model native oxide of Mo: a-MoO3, 4.1 OH nm⁻², HfCl4 adsorbed on a full inhibitor layer of aniline (bound by aniline + OH* → C6H6N* + H2O; 2.7 per nm²), less one molecule per cell,, lateral cell area: 1.46 nm²; r2SCAN+rVV10 (remark: one patch of a glass that a learned potential made); shortest Cl–Mo distance between the molecule and the surface (Cl in the molecule, Mo in the surface) 2.91 Å; shortest Hf–O distance between the molecule and the surface (Hf in the molecule, O in the surface) 2.12 Å; precursor Hf height above the top non-hydrogen atom of the undisturbed layer -2.3 Å; adsorbate net charge from Bader analysis -0.05 e